Simulation summary

Pr₂Zn₇Al intermetallic (space group P-4m2); DFT-PBEsol (remark: 4f moments left out); magnetization M 0.00 μ_B/atom